Simulation summary

According to rSCAN, monoclinic Sc2GaZr3N6 (scandium gallium zirconium nitride) (space group C2/m) (remark: doubtful: it includes the strain energy of another functional's geometry) has a mixing enthalpy with respect to P4/mmm ScZrN2 and P4/mmm GaZrN2 of 17.71 meV per atom.